{"compound": "wurtzite aluminium nitride", "system": "C-Ga pair (C_N–Ga_Al), charge 0, spin 1/2, about C1 symmetry, nucleus: N with 4 Al at 1.89 to 1.91 Å, 3.11 Å from the atom with the most spin", "method": "r²SCAN on HSE06 geometries", "quadrupolar coupling constant C_Q for nitrogen-14 [MHz]": 0.34, "local spin population from Voronoi analysis [electrons]": 0.051}
{"compound": "wurtzite GaN", "space_group": "P63mc", "system": "W on Ga's site, charge +1, spin 1, about C3v symmetry, nucleus: N with 4 Ga at 1.93 to 1.96 Å, 4.48 Å from the atom with the most spin, mean of 6 alike", "method": "r²SCAN on HSE06 geometries", "quadrupolar coupling constant C_Q for nitrogen-14 [MHz]": 0.08, "local spin population from Voronoi analysis [electrons]": 0.003}
{"compound": "beta-trisilicon tetranitride", "space_group": "P63/m", "system": "Si-Si pair (Si_N–Si_N), charge -1, spin 1/2, on the N site with 3 Si at a mean 1.73 Å and the N site with 3 Si at a mean 1.73 Å, about C1 symmetry, nucleus: N with 3 Si at 1.69 to 1.77 Å, 1.77 Å from the atom with the most spin", "method": "r²SCAN on HSE06 geometries", "remark": "this charge is never the stable one", "quadrupolar coupling constant C_Q for nitrogen-14 [MHz]": -1.22, "local spin population from Voronoi analysis [electrons]": 0.126}
{"compound": "Si2N2O", "space_group": "Cmc21", "system": "Al on Si's site next to N on O's site, charge 0, spin 1, about C1 symmetry, nucleus: N with 1 Si at 1.75 Å and 1 Al at 1.88 Å, part of the defect and with the most spin", "method": "r²SCAN on HSE06 geometries", "quadrupolar coupling constant C_Q for nitrogen-14 [MHz]": -4.77, "local spin population from Voronoi analysis [electrons]": 1.578}